DFT results

| formula | symmetry | system | theory | remark | defect formation energy [eV] |
|---|---|---|---|---|---|
| barium hafnium vanadium oxide Ba$_{3}$Hf$_{2}$VO$_{9}$ | P$\bar{3}$m1 | neutral vanadium self-interstitial, 30-atom cell, μ$_{i}$ = μ$_{i}$(pure element) | SOGGA | doubtful: it includes the strain energy of another functional's geometry | 3.85 |
| barium rhodium boride Ba$_{3}$Rh$_{7}$B$_{2}$ | C2/m | neutral vacancy on the Rh sublattice (V$_{Rh}$) (6-fold site), 36-atom cell, μ$_{i}$ = μ$_{i}$(pure element) | DFT-HSE06 | doubtful: it includes the strain energy of another functional's geometry | 1.48 |
| Ga$_{4}$Al$_{3}$P$_{2}$As$_{5}$ | Cm | neutral vacancy on the As sublattice (V$_{As}$) (site 5 of 5), 42-atom cell, μ$_{i}$ = μ$_{i}$(pure element) | r2SCAN+D3(BJ)-ATM | - | 4.37 |
| intermetallic Ru$_{15}$Rh | Amm2 | neutral Rh-on-Ru antisite defect (Rh$_{Ru}$) (site 11 of 11), 48-atom host supercell, Ru-rich regime | DFT-r2SCAN | - | 0.10 |
| Sc4PtZn2Ga | R-3m | neutral Zn-on-Pt antisite, 32-atom cell, from the pure elements | r2SCAN+SOC | doubtful: it includes the strain energy of another functional's geometry | 1.88 |
| hafnium zirconium titanium nitride Hf$_{3}$Zr$_{3}$Ti$_{2}$N$_{8}$ | Cm | neutral vacancy on the N sublattice (V$_{N}$) (next to 2 Hf, 2 Ti and 2 Zr), 48-atom cell, μ$_{i}$ = μ$_{i}$(pure element) | DFT-r2SCAN | - | 3.48 |
| zirconium titanium gallium antimonide Zr$_{3}$Ti$_{3}$GaSb$_{2}$ | P$\bar{6}$2m | neutral Ti-on-Sb antisite defect (Ti$_{Sb}$), 27-atom cell, μ$_{i}$ = μ$_{i}$(pure element) | PET-OMat-S (machine-learned potential) | - | 3.20 |
| intermetallic Nb$_{14}$ZnSn | P4/mmm | neutral vacancy on the Nb sublattice (V$_{Nb}$) (site 3 of 5), 32-atom cell, μ$_{i}$ = μ$_{i}$(pure element) | r2SCAN+D3(BJ)-ATM | - | 1.74 |
| potassium tungsten sulfide K$_{3}$WS$_{4}$ | I$\bar{4}$3m | neutral vacancy on the W sublattice (V$_{W}$), 32-atom cell, μ$_{i}$ = μ$_{i}$(pure element) | DFT-PBEsol | - | 4.14 |
| intermetallic Ti$_{3}$Ta$_{2}$NbRu$_{6}$ | P4mm | neutral vacancy on the Ru sublattice (V$_{Ru}$) (next to 2 Nb and 6 Ti), 24-atom cell, μ$_{i}$ = μ$_{i}$(pure element) | DFT-PBEsol | - | 1.91 |
| intermetallic NbCoAl | Amm2 | neutral Co-on-Al antisite defect (Co$_{Al}$) (next to 4 Al, 2 Co and 6 Nb), 36-atom cell, μ$_{i}$ = μ$_{i}$(pure element) | MACE-MPA-0 (machine-learned potential) | - | 0.41 |
| intermetallic Pt$_{7}$Al | Fm$\bar{3}$m | neutral vacancy on the Pt sublattice (V$_{Pt}$) (next to 12 Pt), 32-atom host supercell, Al-rich regime | PET-MAD-S 1.6 (machine-learned potential) | - | 0.82 |
| intermetallic Ca$_{3}$YAu$_{4}$ | Im$\bar{3}$m | neutral vacancy on the Ca sublattice (V$_{Ca}$), 32-atom cell, μ$_{i}$ = μ$_{i}$(pure element) | BEEF-vdW | doubtful: it includes the strain energy of another functional's geometry | 1.74 |
| gold gallium telluride AuGa$_{5}$Te$_{8}$ | C2 | neutral Te self-interstitial (Te$_{i}$), 56-atom cell, μ$_{i}$ = μ$_{i}$(pure element) | DFT (LDA) | doubtful: it includes the strain energy of another functional's geometry | 1.22 |
| HfPtS2Se2 | P-3m1 | neutral Hf-on-Pt antisite, 24-atom cell, from the pure elements | PET-OMat-S (machine-learned potential) | doubtful: it includes the strain energy of another functional's geometry | -2.07 |
| intermetallic Ta$_{4}$Ru$_{5}$Zn | P4/mmm | neutral H at an interstitial site (H$_{i}$), 40-atom cell, μ$_{i}$ = μ$_{i}$(pure element) | r2SCAN+SOC | doubtful: it includes the strain energy of another functional's geometry | 0.53 |
| Pt$_{5}$NiGeSi$_{2}$ | C2 | neutral Pt-on-Ge antisite defect (Pt$_{Ge}$), 36-atom cell, μ$_{i}$ = μ$_{i}$(pure element) | MACE-MPA-0 (machine-learned potential) | - | 2.25 |
| LaPtCu4 | F-43m | neutral La vacancy, 24-atom cell, from the pure elements | DFT-PBEsol | - | 3.90 |
| intermetallic YbGa$_{2}$Al$_{2}$ | I4/mmm | neutral N at an interstitial site (N$_{i}$), 25-atom cell, μ$_{i}$ = μ$_{i}$(pure element) | DFT-PBEsol | - | -0.15 |
| Zn$_{3}$Al$_{2}$S$_{5}$Se | R3 | neutral Al-on-Zn antisite defect (Al$_{Zn}$), 33-atom cell, μ$_{i}$ = μ$_{i}$(pure element) | DFT-HSE06 | doubtful: it includes the strain energy of another functional's geometry | 1.68 |
| gallium aluminum arsenide GaAl$_{3}$As$_{4}$ | P3m1 | neutral vacancy on the Al sublattice (V$_{Al}$) (site 6 of 6), 64-atom cell, μ$_{i}$ = μ$_{i}$(pure element) | DFT-PBEsol | - | 3.79 |
| ZrPt$_{3}$S$_{2}$Se$_{6}$ | P3m1 | neutral vacancy on the Pt sublattice (V$_{Pt}$) (site 2 of 3), 36-atom cell, μ$_{i}$ = μ$_{i}$(pure element) | r2SCAN+D3(BJ) | - | 4.19 |
| Pt5NiGe3 | Cm | neutral Pt-on-Ge antisite (next to 1 Ni and 8 Pt), 27-atom cell, from the pure elements | r2SCAN+SOC | doubtful: it includes the strain energy of another functional's geometry | 1.53 |
| intermetallic TiNb$_{2}$Ga$_{4}$ | I4/mmm | neutral vacancy on the Ti sublattice (V$_{Ti}$), 28-atom cell, μ$_{i}$ = μ$_{i}$(pure element) | DFT-HSE06 | doubtful: it includes the strain energy of another functional's geometry | 2.25 |
| magnesium bismuth oxide MgBi$_{4}$O$_{8}$ | P$\bar{1}$ | neutral vacancy on the Bi sublattice (V$_{Bi}$) (site 1 of 3), 26-atom cell, μ$_{i}$ = μ$_{i}$(pure element) | vdW-DF-cx | doubtful: it includes the strain energy of another functional's geometry | 5.99 |
| intermetallic Ca$_{2}$Pt$_{4}$Ga$_{3}$Al | P$\bar{4}$m2 | neutral Ca self-interstitial (Ca$_{i}$), 30-atom cell, μ$_{i}$ = μ$_{i}$(pure element) | rev-vdW-DF2 | doubtful: it includes the strain energy of another functional's geometry | 3.00 |
| magnesium lead sulfide Mg$_{2}$Pb$_{3}$S$_{5}$ | C2/m | neutral S-on-Pb antisite defect (S$_{Pb}$) (site 2 of 2), 40-atom cell, μ$_{i}$ = μ$_{i}$(pure element) | AM05 | doubtful: it includes the strain energy of another functional's geometry | 2.22 |
| intermetallic Mg$_{3}$IrZn$_{8}$ | P3m1 | neutral vacancy on the Zn sublattice (V$_{Zn}$) (site 3 of 4), 36-atom cell, μ$_{i}$ = μ$_{i}$(pure element) | PET-OMat-S (machine-learned potential) | - | 0.25 |
| Mg14NiSn | Amm2 | neutral Mg vacancy (site 1 of 7), 32-atom cell, from the pure elements | PET-OMat-S (machine-learned potential) | - | 0.79 |
| K₅RbAs₂ | P3m1, No. 156 | neutral Cuᵢ, 24-atom cell, from the pure elements | OFR2 | doubtful: it includes the strain energy of another functional's geometry | 1.46 |
| lutetium iron boride LuFe$_{4}$B | P6/mmm | neutral vacancy on the Lu sublattice (V$_{Lu}$) (20-fold site), 36-atom cell, μ$_{i}$ = μ$_{i}$(pure element) | DFT-r2SCAN | - | 5.09 |
| V$_{6}$Ge$_{2}$P | P31m | neutral vacancy on the Ge sublattice (v$_{Ge}$), 27-atom cell, μ$_{i}$ = μ$_{i}$(pure element) | MS0 | doubtful: it includes the strain energy of another functional's geometry | 2.34 |